DFT results

| Formula | Symmetry | Case | Functional | Work function [eV] |
|---|---|---|---|---|
| YCu2Sn2 | P4/nmm | (102) surface | DFT-r2SCAN | 4.20 |